Calculated properties

Formula & Symmetry & Functional & Magnetization M [μB/atom] \\
\hline
ZrSnMo2S6 & P6322 & r²SCAN+rVV10 & 0.00 \\
LuNiIn & P$\bar{6}$2m & r2SCAN & 0.00 \\